Relaxed structures from a DFT study of interstitial H in amorphous In-W oxide (In:W = 5:1)

They can include metastable forms and reference structures, such as a clean host or a free molecule. Learned potentials proposed many of the starting structures, and made any amorphous part.

A periodic cell (HIn50O105W10, charge +1), relaxed in r2SCAN:
166
Lattice="13.1623 0 0 0 13.1623 0 0 0 13.1623" pbc="T T T"
O 6.087 3.656 0.035
O 0.905 10.125 0.107
O 1.718 7.263 0.152
O 0.44 13.07 0.377
O 3.331 12.079 0.534
O 11.191 6.018 0.625
In 9.681 7.541 0.619
O 8.622 11.921 0.642
In 4.491 2.546 0.885
In 7.314 10.101 0.976
O 3.376 4.476 1.128
W 12.352 9.8 1.141
O 6.238 0.742 1.217
O 8.279 5.943 1.185
W 5.404 6.818 1.218
O 6.672 8.056 1.227
O 2.24 1.947 1.327
In 1.294 3.929 1.586
O 11.205 0.537 1.677
O 3.968 7.562 1.885
In 4.919 12.461 1.921
O 10.785 10.256 1.994
In 1.976 11.292 1.964
O 12.509 3.591 2.209
O 13.002 8.501 2.163
O 5.667 10.555 2.164
O 7.599 3.232 2.299
O 5.717 5.413 2.316
In 1.848 7.659 2.265
O 13.15 11.201 2.428
In 9.612 12.128 2.468
W 8.255 4.848 2.601
In 11.728 5.74 2.611
O 0.836 5.904 2.617
O 10.244 7.5 2.718
O 4.699 2.32 2.938
O 2.357 9.51 3.047
O 9.941 4.503 3.135
O 8.289 10.303 3.076
In 6.932 1.446 3.243
In 12.06 1.89 3.171
O 3.198 12.652 3.15
In 2.332 1.448 3.386
In 4.117 4.299 3.406
O 8.793 0.465 3.626
O 2.105 3.571 3.607
In 10.049 9.239 3.791
O 5.954 12.79 3.883
O 0.414 0.777 4.064
O 7.571 5.557 4.073
In 6.473 10.692 4.086
O 3.237 6.079 4.298
O 10.577 11.573 4.287
In 12.675 11.437 4.473
O 12.173 5.287 4.597
In 1.101 5.203 4.68
O 10.984 2.116 4.912
O 6.816 2.42 5.073
In 2.664 9.802 5.057
O 4.543 10.765 5.224
O 1.482 11.595 5.207
In 4.306 12.846 5.207
In 10.685 4.151 5.335
O 12.315 9.378 5.25
In 10.056 0.277 5.381
O 2.926 1.189 5.438
O 0.962 7.265 5.448
O 4.125 8.258 5.544
O 4.572 4.304 5.556
In 6.849 4.418 5.733
O 9.452 8.782 5.734
W 4.194 6.514 5.872
O 7.035 9.827 5.977
In 1.022 0.214 6.228
O 8.902 4.389 6.212
O 5.936 6.326 6.244
O 12.059 12.73 6.218
O 1.468 4.074 6.383
W 13.107 8.293 6.512
In 3.239 2.942 6.737
O 1.588 9.386 6.819
O 5.773 12.603 6.796
O 8.726 0.53 6.944
In 6.869 1.457 6.872
O 11.826 7.103 6.937
W 8.541 9.494 7.086
In 5.361 10.444 7.217
O 3.231 6.367 7.342
O 11.336 4.093 7.441
O 4.786 1.632 7.463
O 9.679 10.829 7.528
O 1.419 1.665 7.69
In 0.065 3.282 7.731
O 3.591 12.028 7.734
O 7.03 3.501 7.76
O 12.343 9.706 7.971
In 11.806 11.693 8.05
In 9.168 3.823 8.174
O 8.442 8.191 8.258
O 0.753 12.186 8.33
O 7.228 10.649 8.389
O 0.466 7.769 8.505
O 4.127 9.438 8.536
In 2.218 10.521 8.465
W 4.837 0.041 8.576
O 3.669 3.934 8.605
In 11.671 5.876 8.729
In 8.497 12.465 8.683
O 6.654 0.491 8.917
In 5.692 4.506 8.976
O 10.501 12.942 9.003
O 0.46 4.905 9.059
In 2.383 5.64 9.134
O 9.551 5.635 9.163
O 5.869 6.513 9.191
O 3.54 0.871 9.524
O 12.661 2.301 9.562
In 1.109 0.66 9.651
O 11.104 7.767 9.731
W 12.553 8.795 9.702
In 7.835 6.904 9.927
O 9.685 2.891 9.957
O 5.125 11.866 9.958
In 4.731 8.082 10.08
O 1.189 9.908 10.189
In 10.953 1.292 10.286
O 11.761 10.333 10.447
In 6.793 10.546 10.532
In 3.627 2.681 10.627
O 5.612 3.234 10.578
O 7.527 4.793 10.633
O 2.964 7.068 10.579
O 6.689 8.541 10.712
O 8.435 11.784 10.809
O 2.577 4.455 10.931
O 11.862 5.171 10.982
O 12.636 0.043 11.06
In 0.307 3.675 11.063
H 10.032 7.325 11.13
O 0.149 7.833 11.148
O 1.643 2.013 11.178
In 9.855 4.725 11.182
O 2.151 12.349 11.191
O 7.432 1.579 11.572
O 9.321 6.858 11.619
O 3.916 9.462 11.602
In 0.268 11.353 11.567
W 7.151 3.348 11.831
In 2.032 8.671 11.785
In 4.033 11.499 11.776
O 10.302 0.285 12.14
In 9.897 11.046 12.143
O 4.132 1.463 12.341
In 2.906 5.652 12.548
O 6.133 11.342 12.495
O 12.194 2.184 12.646
O 8.76 3.722 12.613
In 12.753 6.454 12.591
O 4.958 6.39 12.693
In 7.318 13.099 12.71
In 2.207 0.712 12.778
O 0.802 4.741 12.845
O 8.879 9.346 12.981
O 11.731 11.441 13.027
W 11.898 0.508 13.1
O 11.609 8.686 13.077

A periodic cell (HIn50O105W10, charge +1), relaxed in HSE06:
166
Lattice="13.1623 0 0 0 13.1623 0 0 0 13.1623" pbc="T T T"
O 6.099 3.65 0.034
O 1.73 7.263 0.135
O 0.866 10.136 0.121
O 0.436 13.062 0.34
O 3.32 12.069 0.547
O 11.232 6.065 0.627
In 9.675 7.518 0.596
O 8.634 11.911 0.633
In 4.449 2.614 0.88
In 7.29 10.099 0.979
O 3.365 4.505 1.101
W 12.33 9.822 1.145
O 8.277 5.926 1.188
O 6.244 0.721 1.251
O 2.224 1.976 1.315
W 5.372 6.832 1.265
O 6.638 8.059 1.292
In 1.309 3.966 1.583
O 11.222 0.574 1.658
O 3.941 7.577 1.918
In 4.894 12.478 1.93
O 10.778 10.259 2.046
In 1.953 11.322 1.999
O 12.979 8.514 2.136
O 12.533 3.621 2.195
In 1.82 7.697 2.227
O 5.659 10.586 2.161
O 7.618 3.236 2.311
O 5.674 5.431 2.355
O 13.132 11.212 2.45
In 9.622 12.131 2.458
W 8.291 4.837 2.598
In 11.752 5.733 2.603
O 0.849 5.939 2.638
O 10.206 7.466 2.692
O 4.678 2.348 2.916
In 12.072 1.918 3.138
O 9.97 4.495 3.115
O 2.322 9.525 3.063
O 8.244 10.318 3.064
O 3.185 12.685 3.146
In 6.939 1.444 3.242
In 2.376 1.504 3.37
In 4.137 4.311 3.458
O 8.783 0.463 3.591
O 2.132 3.621 3.593
In 9.91 9.181 3.724
O 5.938 12.798 3.891
O 0.463 0.915 4.056
O 7.599 5.531 4.061
In 6.441 10.71 4.084
O 10.559 11.622 4.288
O 3.259 6.081 4.356
In 12.625 11.35 4.498
O 12.188 5.273 4.586
In 1.113 5.211 4.696
O 10.979 2.114 4.865
O 6.81 2.409 5.074
In 2.636 9.824 5.067
O 4.508 10.781 5.225
O 1.434 11.61 5.178
In 4.308 12.86 5.211
In 10.043 0.293 5.346
In 10.718 4.137 5.337
O 12.361 9.361 5.326
O 2.954 1.208 5.426
O 0.968 7.234 5.54
O 4.598 4.295 5.585
O 4.107 8.27 5.603
In 6.867 4.408 5.726
O 9.407 8.808 5.693
W 4.212 6.532 5.899
O 7.006 9.837 5.958
In 0.995 0.272 6.119
O 8.926 4.335 6.19
O 5.957 6.336 6.198
O 12.072 12.736 6.188
O 1.492 4.054 6.381
W 13.13 8.278 6.579
In 3.268 2.936 6.746
O 1.594 9.411 6.838
O 5.747 12.594 6.799
O 8.713 0.498 6.908
In 6.872 1.449 6.873
O 11.836 7.108 6.99
W 8.512 9.494 7.066
In 5.339 10.432 7.205
O 11.369 4.091 7.435
O 3.289 6.345 7.384
O 4.808 1.618 7.475
O 9.662 10.799 7.515
O 1.384 1.63 7.657
In 0.095 3.287 7.741
O 7.043 3.508 7.748
O 3.609 12.007 7.785
O 12.323 9.719 8.025
In 11.838 11.714 8.007
In 9.179 3.824 8.154
O 8.421 8.18 8.214
O 7.218 10.634 8.358
O 0.75 12.161 8.372
O 0.482 7.811 8.537
O 4.126 9.443 8.545
In 2.208 10.519 8.492
W 4.854 0.019 8.582
O 3.691 3.911 8.615
In 11.68 5.86 8.738
In 8.519 12.435 8.655
O 6.678 0.451 8.897
In 5.71 4.483 8.982
O 10.516 12.936 8.957
O 0.483 4.903 9.071
O 9.552 5.626 9.144
In 2.415 5.607 9.151
O 5.87 6.486 9.209
O 3.577 0.869 9.519
In 1.105 0.646 9.634
O 12.669 2.296 9.559
O 11.122 7.749 9.742
W 12.533 8.811 9.733
O 9.701 2.873 9.91
In 7.826 6.9 9.909
O 5.145 11.877 9.986
In 4.73 8.084 10.063
O 1.172 9.912 10.216
In 10.96 1.273 10.251
O 11.753 10.293 10.533
In 6.805 10.555 10.516
In 3.642 2.663 10.63
O 5.624 3.223 10.586
O 7.533 4.765 10.625
O 2.981 7.055 10.579
O 6.683 8.553 10.664
O 8.496 11.703 10.764
O 2.616 4.438 10.942
O 12.632 0.032 11.049
O 11.847 5.128 10.969
O 1.656 1.994 11.145
In 0.312 3.643 11.064
In 9.835 4.699 11.137
H 10.029 7.301 11.098
O 0.138 7.831 11.168
O 2.167 12.345 11.208
O 7.417 1.562 11.611
O 9.317 6.843 11.588
O 3.896 9.46 11.588
In 0.277 11.369 11.595
W 7.148 3.33 11.834
In 2.025 8.659 11.768
In 4.033 11.484 11.791
O 10.317 0.336 12.121
In 9.892 10.991 12.157
O 4.116 1.494 12.37
In 2.919 5.664 12.531
In 12.757 6.409 12.545
O 6.152 11.343 12.486
O 12.232 2.18 12.643
O 8.762 3.708 12.583
O 4.955 6.414 12.744
In 2.203 0.718 12.776
O 0.811 4.735 12.818
In 7.307 13.099 12.762
O 8.847 9.322 13.012
W 11.894 0.519 13.082
O 11.549 8.758 13.092
O 11.692 11.471 13.05

A periodic cell (HIn50O105W10, charge +1), relaxed in r2SCAN:
166
Lattice="13.1623 0 0 0 13.1623 0 0 0 13.1623" pbc="T T T"
O 1.736 7.211 0.147
O 0.883 10.122 0.089
In 9.644 7.534 0.193
O 0.422 13.161 0.4
O 3.338 12.065 0.54
O 8.63 11.909 0.636
O 11.276 6.253 0.689
In 4.54 2.537 0.888
W 12.294 9.829 1.14
In 7.399 10.119 1.092
O 3.457 4.515 1.186
O 6.212 0.733 1.269
O 2.322 1.984 1.315
O 8.432 6.063 1.279
W 5.445 6.883 1.323
O 6.717 8.111 1.406
O 11.096 0.604 1.603
In 1.387 3.96 1.559
In 1.967 11.262 1.908
O 12.527 3.7 1.979
O 3.98 7.566 2.001
O 12.951 8.448 2.05
In 4.863 12.504 2.017
O 10.761 10.237 2.083
O 7.647 3.258 2.231
In 1.834 7.679 2.232
O 5.736 10.649 2.201
O 5.805 5.431 2.346
O 13.141 11.19 2.386
In 9.579 12.177 2.467
W 8.318 4.859 2.589
In 11.834 5.749 2.617
O 0.902 5.9 2.631
O 4.802 2.372 2.942
In 11.87 2.098 2.996
O 2.311 9.509 3.036
O 10.015 4.514 3.103
O 3.105 12.662 3.132
O 8.356 10.404 3.201
In 6.904 1.517 3.265
O 10.446 7.495 3.268
In 2.192 1.416 3.377
In 4.155 4.309 3.423
O 8.76 0.519 3.608
O 0.2 0.818 3.645
O 2.127 3.563 3.602
H 9.812 7.067 3.861
O 5.9 12.873 4
O 7.7 5.579 4.089
In 10.305 9.51 4.052
In 6.493 10.785 4.15
O 10.661 11.753 4.282
In 12.755 12.025 4.276
O 3.258 6.105 4.37
O 12.271 5.144 4.56
In 1.176 5.2 4.729
O 10.936 2.198 4.825
In 2.564 9.831 5.046
O 6.975 2.501 5.083
O 4.458 10.771 5.14
O 1.433 11.642 5.175
O 12.172 9.342 5.294
In 10.016 0.403 5.365
O 2.735 1.135 5.409
In 10.744 4.199 5.43
In 4.283 12.88 5.362
O 0.903 7.278 5.451
O 4.618 4.307 5.558
In 6.891 4.484 5.748
O 9.363 8.733 5.734
O 4.071 8.306 5.754
W 4.197 6.525 5.94
O 6.951 9.691 5.959
O 5.956 6.384 6.214
O 12.154 12.902 6.238
O 8.952 4.463 6.262
O 1.52 4.024 6.407
W 13.011 8.28 6.518
In 1.256 13.134 6.608
In 3.292 2.858 6.693
O 1.491 9.403 6.81
O 8.637 0.475 6.899
In 6.866 1.55 6.9
O 11.769 7.035 6.913
O 5.721 12.206 6.936
O 4.778 1.319 7.055
W 8.457 9.42 7.113
In 5.222 10.121 7.098
O 3.277 6.256 7.42
O 11.432 4.074 7.487
O 9.63 10.778 7.46
O 3.33 12.047 7.626
O 7.012 3.536 7.742
O 1.515 1.637 7.829
In 0.147 3.232 7.774
In 11.742 11.683 7.914
O 12.27 9.702 7.991
In 9.15 3.829 8.207
O 8.399 8.079 8.238
O 7.223 10.506 8.401
O 0.336 7.735 8.529
In 2.167 10.436 8.496
O 0.667 12.13 8.456
W 4.864 12.97 8.532
O 3.757 3.746 8.555
O 4.04 9.355 8.576
In 8.455 12.365 8.619
In 11.73 5.863 8.758
O 6.605 0.434 8.862
O 10.454 12.906 8.921
In 5.707 4.462 9.111
O 9.613 5.603 9.142
O 0.597 4.768 9.216
In 2.553 5.432 9.244
O 5.849 6.484 9.222
O 3.665 0.829 9.409
O 12.616 2.206 9.551
In 1.114 0.652 9.733
O 11.001 7.773 9.673
W 12.424 8.78 9.729
O 5.051 11.685 9.862
O 9.65 2.863 9.961
In 7.843 6.896 9.988
In 4.685 8.02 10.143
In 10.875 1.226 10.236
O 1.129 9.891 10.209
O 5.837 2.848 10.394
O 7.487 4.674 10.532
O 11.669 10.328 10.518
In 3.801 2.529 10.638
O 2.873 7.042 10.604
In 6.837 10.461 10.557
O 8.455 11.714 10.726
O 6.624 8.491 10.761
O 3.486 4.524 10.962
O 11.869 5.131 11.013
O 12.643 0.032 11.084
In 0.143 3.527 11.095
O 1.737 2.101 11.162
In 9.827 4.778 11.158
O 0.024 7.852 11.2
O 2.155 12.374 11.201
O 7.628 1.458 11.621
O 9.119 6.686 11.602
O 3.844 9.431 11.621
In 0.247 11.334 11.552
W 7.221 3.223 11.751
In 1.954 8.644 11.774
In 4.021 11.458 11.801
O 10.302 0.234 12.078
In 9.935 11.029 12.06
O 4.192 1.348 12.376
O 6.099 11.34 12.429
O 12.138 2.2 12.566
O 8.769 3.719 12.585
In 3.05 5.664 12.558
In 12.842 6.342 12.568
O 0.999 4.68 12.68
In 2.224 0.72 12.796
O 5.047 6.528 12.78
In 7.244 13.061 12.779
O 8.793 9.393 12.9
O 6.064 3.584 13.036
O 11.453 8.871 13.031
W 11.873 0.509 13.067
O 11.717 11.502 13.071

A periodic cell (HIn50O105W10, charge +1), relaxed in HSE06:
166
Lattice="13.1623 0 0 0 13.1623 0 0 0 13.1623" pbc="T T T"
O 1.75 7.223 0.137
O 0.864 10.137 0.081
In 9.648 7.502 0.168
O 0.403 13.155 0.356
O 3.335 12.055 0.539
O 8.622 11.894 0.637
O 11.299 6.287 0.702
In 4.499 2.582 0.897
W 12.294 9.846 1.131
O 3.427 4.52 1.184
In 7.461 10.076 1.179
O 6.2 0.72 1.298
O 2.291 1.992 1.328
O 8.439 6.065 1.294
W 5.415 6.885 1.371
O 6.686 8.102 1.46
O 11.091 0.612 1.577
In 1.375 3.972 1.571
In 1.964 11.264 1.906
O 12.527 3.711 1.989
O 3.957 7.57 2.038
O 12.96 8.483 2.035
In 4.85 12.497 2.018
O 10.777 10.242 2.105
In 1.818 7.691 2.214
O 5.777 10.676 2.2
O 7.668 3.265 2.251
O 5.761 5.442 2.389
O 13.145 11.211 2.376
In 9.592 12.169 2.461
W 8.342 4.857 2.595
In 11.844 5.75 2.627
O 0.897 5.92 2.65
O 4.803 2.396 2.927
In 11.865 2.095 2.96
O 2.298 9.516 3.031
O 10.03 4.517 3.092
O 3.094 12.676 3.11
O 8.367 10.41 3.217
In 6.892 1.517 3.261
O 10.483 7.485 3.317
In 2.183 1.423 3.384
In 4.141 4.297 3.458
O 8.733 0.491 3.587
O 0.197 0.841 3.618
O 2.12 3.567 3.604
H 9.869 7.061 3.928
O 5.88 12.875 4.005
O 7.716 5.557 4.087
In 10.341 9.504 4.065
In 6.498 10.811 4.156
O 10.679 11.776 4.276
In 12.77 12.067 4.26
O 3.252 6.075 4.404
O 12.274 5.121 4.565
In 1.171 5.195 4.745
O 10.918 2.174 4.776
In 2.567 9.849 5.03
O 6.955 2.484 5.082
O 4.45 10.775 5.144
O 1.436 11.663 5.163
In 9.986 0.403 5.331
O 12.171 9.302 5.323
O 2.742 1.136 5.41
In 10.772 4.153 5.436
In 4.275 12.884 5.364
O 0.907 7.261 5.491
O 4.623 4.291 5.573
In 6.901 4.464 5.738
O 4.071 8.28 5.732
O 9.344 8.755 5.723
W 4.205 6.517 5.946
O 6.948 9.711 5.949
O 8.968 4.386 6.243
O 5.959 6.36 6.199
O 12.185 12.901 6.229
O 1.529 4.005 6.411
W 13.035 8.275 6.544
In 1.265 13.13 6.617
In 3.303 2.862 6.712
O 1.498 9.432 6.781
O 8.629 0.457 6.872
In 6.863 1.535 6.893
O 5.7 12.223 6.919
O 11.82 7.027 6.972
O 4.781 1.329 7.062
W 8.448 9.427 7.104
In 5.232 10.146 7.091
O 3.305 6.259 7.432
O 11.454 4.052 7.482
O 9.622 10.767 7.452
O 3.327 12.064 7.644
O 7.016 3.523 7.733
O 1.508 1.626 7.842
In 0.171 3.237 7.795
In 11.759 11.69 7.886
O 12.266 9.715 7.999
In 9.143 3.816 8.196
O 8.395 8.093 8.226
O 7.216 10.514 8.374
O 0.416 7.815 8.526
O 4.044 9.362 8.541
In 2.168 10.428 8.481
O 0.674 12.131 8.455
W 4.862 12.976 8.529
O 3.767 3.768 8.568
In 8.474 12.352 8.599
O 6.614 0.409 8.842
In 11.708 5.825 8.763
O 10.466 12.911 8.88
In 5.726 4.449 9.096
O 9.601 5.586 9.122
O 0.592 4.788 9.216
In 2.551 5.444 9.246
O 5.857 6.463 9.25
O 3.711 0.853 9.418
O 12.622 2.215 9.564
In 1.096 0.647 9.738
O 11.077 7.738 9.656
W 12.462 8.786 9.721
O 5.037 11.684 9.829
O 9.662 2.845 9.926
In 7.832 6.905 9.981
In 4.689 8.04 10.106
In 10.882 1.216 10.205
O 1.145 9.903 10.209
O 5.806 2.887 10.431
O 7.495 4.646 10.532
O 11.7 10.293 10.536
In 6.826 10.489 10.538
O 2.908 7.048 10.59
In 3.779 2.543 10.652
O 6.618 8.52 10.709
O 8.511 11.636 10.677
O 3.364 4.506 10.983
O 11.845 5.102 11.014
O 12.627 0.014 11.066
In 0.149 3.527 11.106
In 9.799 4.755 11.127
O 1.72 2.083 11.16
O 0.051 7.845 11.196
O 2.155 12.389 11.21
O 9.119 6.675 11.575
O 3.834 9.447 11.587
In 0.253 11.336 11.553
O 7.577 1.458 11.662
W 7.2 3.221 11.773
In 1.968 8.635 11.756
In 4.008 11.463 11.79
O 10.303 0.249 12.052
In 9.918 11.003 12.077
O 4.157 1.398 12.406
O 6.077 11.402 12.358
In 12.823 6.336 12.54
O 12.141 2.185 12.562
O 8.758 3.708 12.569
In 3.038 5.671 12.57
O 0.966 4.692 12.695
In 2.213 0.728 12.807
O 5.026 6.523 12.838
In 7.223 13.064 12.832
W 11.859 0.505 13.042
O 11.446 8.89 13.046
O 8.801 9.366 12.95
O 6.066 3.59 13.061
O 11.688 11.506 13.066

A periodic cell (HIn50O105W10, charge +1), relaxed in r2SCAN:
166
Lattice="13.1623 0 0 0 13.1623 0 0 0 13.1623" pbc="T T T"
O 1.75 7.254 0.148
O 0.894 10.142 0.089
O 0.425 13.125 0.368
O 3.312 12.08 0.526
O 11.248 6.041 0.576
In 9.692 7.535 0.591
O 8.645 11.899 0.633
In 4.503 2.528 0.866
In 7.33 10.106 0.981
W 12.343 9.82 1.135
O 6.234 0.739 1.213
O 3.415 4.49 1.163
O 8.292 5.935 1.17
O 2.267 1.965 1.286
W 5.46 6.859 1.309
O 6.742 8.079 1.403
In 1.332 3.947 1.536
O 11.194 0.588 1.652
In 4.906 12.464 1.911
O 3.998 7.57 1.964
O 10.788 10.264 2.025
In 1.975 11.294 1.967
O 12.535 3.602 2.115
O 13.005 8.499 2.117
O 5.666 10.565 2.144
O 7.59 3.229 2.266
O 5.746 5.399 2.343
In 1.859 7.665 2.257
O 13.148 11.218 2.419
In 9.606 12.134 2.466
W 8.277 4.831 2.58
In 11.739 5.735 2.572
O 0.849 5.902 2.578
O 10.255 7.479 2.686
O 4.691 2.31 2.924
In 12.079 1.934 3.145
O 9.97 4.471 3.086
O 2.335 9.512 3.055
O 8.288 10.316 3.081
O 3.192 12.654 3.143
In 6.922 1.45 3.236
In 2.346 1.456 3.357
In 4.118 4.301 3.394
O 8.791 0.491 3.6
O 2.1 3.57 3.579
In 10.024 9.211 3.769
O 5.949 12.786 3.874
O 0.422 0.802 4.031
O 7.628 5.54 4.068
In 6.457 10.685 4.074
O 3.214 6.076 4.318
O 10.569 11.618 4.285
In 12.654 11.44 4.459
O 12.19 5.274 4.552
In 1.113 5.202 4.66
O 11.006 2.143 4.891
O 6.821 2.424 5.064
In 2.629 9.79 5.072
O 4.52 10.743 5.195
O 1.457 11.587 5.197
In 4.306 12.83 5.204
In 10.713 4.174 5.342
O 12.276 9.382 5.254
In 10.054 0.313 5.355
O 2.926 1.178 5.413
O 4.574 4.297 5.537
O 0.915 7.263 5.451
O 4.067 8.247 5.609
In 6.855 4.424 5.721
O 9.426 8.754 5.704
W 4.175 6.495 5.896
O 7.007 9.786 5.951
In 1.018 0.227 6.196
O 8.924 4.372 6.199
O 5.93 6.333 6.21
O 12.063 12.757 6.197
O 1.47 4.067 6.359
W 13.06 8.288 6.513
In 3.247 2.919 6.702
O 1.534 9.375 6.837
O 5.781 12.552 6.778
O 8.728 0.525 6.926
In 6.881 1.467 6.871
O 11.77 7.101 6.926
W 8.514 9.464 7.061
In 5.334 10.395 7.19
O 4.796 1.582 7.422
O 3.241 6.298 7.38
O 11.386 4.145 7.457
O 9.653 10.803 7.491
O 1.427 1.661 7.668
In 0.105 3.299 7.742
O 7.029 3.522 7.732
O 3.587 11.994 7.7
O 12.296 9.711 7.993
In 11.806 11.706 8.008
In 9.166 3.842 8.166
O 8.418 8.157 8.231
O 0.747 12.187 8.316
O 7.206 10.605 8.364
W 4.848 0 8.538
O 0.361 7.736 8.519
O 4.091 9.421 8.525
In 2.197 10.521 8.465
O 3.694 3.833 8.565
In 8.486 12.419 8.647
In 11.709 5.898 8.747
O 6.664 0.448 8.891
In 5.69 4.471 9.021
O 10.483 12.909 8.979
O 0.572 4.82 9.183
In 2.513 5.529 9.232
O 9.551 5.646 9.159
O 5.818 6.492 9.183
O 3.534 0.821 9.482
O 12.618 2.248 9.51
In 1.125 0.669 9.627
W 12.495 8.807 9.721
O 11.048 7.78 9.765
O 9.671 2.897 9.941
In 7.792 6.894 9.908
O 5.121 11.841 9.939
In 4.692 8.081 10.076
O 1.138 9.92 10.177
In 10.905 1.262 10.256
O 5.789 2.964 10.417
O 11.7 10.337 10.495
In 6.789 10.528 10.52
In 3.744 2.592 10.62
O 7.477 4.781 10.596
O 2.903 7.109 10.582
O 6.656 8.526 10.696
O 8.455 11.727 10.775
O 12.643 0.062 11.043
O 3.316 4.548 10.972
O 11.846 5.17 10.956
O 1.692 2.103 11.117
In 0.152 3.569 11.067
H 9.987 7.334 11.111
In 9.831 4.754 11.16
O 0.106 7.867 11.177
O 2.136 12.373 11.177
O 7.577 1.522 11.606
O 9.284 6.86 11.61
O 3.885 9.488 11.584
In 0.251 11.371 11.557
W 7.178 3.281 11.767
In 2.004 8.694 11.781
In 4.032 11.524 11.769
O 10.297 0.28 12.115
In 9.923 10.994 12.103
O 4.16 1.379 12.339
O 6.132 11.331 12.483
O 12.163 2.211 12.578
O 8.755 3.748 12.578
In 3.027 5.691 12.581
In 12.835 6.401 12.557
In 2.191 0.733 12.743
O 0.947 4.71 12.685
In 7.32 13.067 12.728
O 5.054 6.503 12.768
O 8.86 9.33 12.962
O 11.722 11.489 13.041
W 11.877 0.525 13.083
O 6.051 3.608 13.079
O 11.552 8.764 13.065

A periodic cell (HIn50O105W10, charge +1), relaxed in HSE06:
166
Lattice="13.1623 0 0 0 13.1623 0 0 0 13.1623" pbc="T T T"
O 1.775 7.244 0.134
O 0.851 10.144 0.119
O 0.427 13.092 0.321
In 9.668 7.481 0.525
O 3.306 12.066 0.531
O 11.29 6.08 0.553
O 8.661 11.873 0.641
In 4.473 2.584 0.861
In 7.282 10.105 0.974
O 3.413 4.504 1.145
O 8.248 5.909 1.138
O 6.234 0.719 1.238
W 12.301 9.842 1.168
O 2.251 1.982 1.28
W 5.434 6.873 1.374
In 1.353 3.968 1.531
O 6.706 8.09 1.499
O 11.22 0.639 1.632
In 4.874 12.486 1.918
O 3.971 7.584 2
In 1.947 11.309 1.979
O 12.565 3.618 2.1
O 12.969 8.484 2.068
O 5.646 10.598 2.142
In 1.831 7.692 2.221
O 10.781 10.226 2.155
O 7.585 3.252 2.285
O 5.697 5.427 2.413
O 13.125 11.214 2.441
In 11.766 5.686 2.53
In 9.592 12.133 2.482
W 8.311 4.829 2.56
O 0.862 5.922 2.587
O 10.164 7.363 2.623
O 4.678 2.33 2.904
O 9.996 4.443 3.026
In 12.088 1.953 3.119
O 2.288 9.52 3.066
O 8.23 10.331 3.082
O 3.165 12.675 3.131
In 6.905 1.458 3.235
In 2.372 1.493 3.346
In 4.123 4.301 3.438
O 8.75 0.508 3.564
O 2.117 3.603 3.567
In 9.789 9.043 3.649
O 5.915 12.795 3.883
O 0.459 0.916 4.029
O 7.68 5.533 4.049
In 6.404 10.705 4.074
O 10.596 11.805 4.271
O 3.216 6.066 4.366
O 12.195 5.28 4.524
In 12.607 11.387 4.492
In 1.117 5.212 4.671
O 11.008 2.171 4.85
O 6.809 2.426 5.065
In 2.599 9.811 5.077
O 4.483 10.757 5.209
O 1.421 11.604 5.178
In 4.299 12.841 5.215
In 10.027 0.383 5.324
In 10.748 4.183 5.347
O 2.95 1.197 5.404
O 12.352 9.397 5.355
O 0.922 7.242 5.532
O 4.588 4.292 5.559
O 4.046 8.247 5.629
O 9.385 8.78 5.643
In 6.875 4.427 5.701
W 4.185 6.506 5.908
O 6.98 9.799 5.931
In 1 0.28 6.111
O 8.947 4.331 6.175
O 5.943 6.341 6.155
O 12.1 12.781 6.205
O 1.483 4.046 6.349
W 13.1 8.287 6.584
In 3.268 2.918 6.715
O 5.759 12.549 6.78
O 8.722 0.533 6.908
In 6.878 1.471 6.87
O 1.563 9.395 6.866
O 11.794 7.117 6.988
W 8.495 9.47 7.028
In 5.322 10.396 7.188
O 4.815 1.573 7.437
O 11.421 4.143 7.446
O 3.293 6.288 7.408
O 9.64 10.781 7.455
O 1.412 1.636 7.65
O 7.04 3.537 7.714
In 0.135 3.3 7.753
O 3.612 11.98 7.757
In 11.857 11.732 7.984
In 9.172 3.834 8.139
O 12.289 9.732 8.058
O 8.414 8.158 8.179
O 7.211 10.599 8.332
O 0.765 12.162 8.368
O 4.103 9.429 8.536
In 2.2 10.518 8.504
W 4.868 13.149 8.549
O 3.711 3.827 8.574
O 0.402 7.788 8.562
In 8.511 12.397 8.619
In 11.706 5.882 8.746
O 6.69 0.414 8.873
O 10.497 12.894 8.943
In 5.706 4.455 9.015
O 9.547 5.634 9.128
O 0.595 4.817 9.188
In 2.535 5.518 9.243
O 5.827 6.47 9.195
O 3.582 0.824 9.49
O 12.63 2.237 9.508
In 1.128 0.651 9.621
O 11.086 7.756 9.775
W 12.495 8.823 9.757
O 9.689 2.872 9.886
In 7.791 6.891 9.874
O 5.152 11.852 9.967
In 4.701 8.086 10.06
In 10.916 1.238 10.222
O 1.131 9.924 10.218
O 5.794 2.972 10.428
In 6.813 10.54 10.506
In 3.75 2.589 10.625
O 7.494 4.756 10.59
O 2.931 7.101 10.582
O 6.662 8.539 10.64
O 11.702 10.295 10.586
O 8.528 11.642 10.743
O 11.833 5.122 10.933
O 12.633 0.038 11.032
O 3.319 4.54 10.979
O 1.703 2.082 11.09
In 0.164 3.54 11.061
In 9.813 4.717 11.103
H 10.006 7.296 11.055
O 0.1 7.87 11.213
O 2.157 12.369 11.192
O 7.541 1.505 11.641
O 9.296 6.842 11.557
O 3.875 9.486 11.578
In 0.264 11.386 11.609
W 7.176 3.266 11.771
In 2.006 8.681 11.777
In 4.039 11.508 11.779
O 10.311 0.359 12.107
In 9.926 10.894 12.127
O 4.141 1.42 12.366
O 8.766 3.72 12.542
In 12.852 6.346 12.503
O 6.16 11.332 12.477
O 12.229 2.203 12.586
In 3.055 5.699 12.571
In 2.19 0.736 12.743
O 0.961 4.695 12.663
O 5.059 6.521 12.835
In 7.333 13.066 12.787
O 8.8 9.288 12.996
W 11.874 0.536 13.069
O 6.069 3.605 13.083
O 11.451 8.866 13.091
O 11.664 11.515 13.089
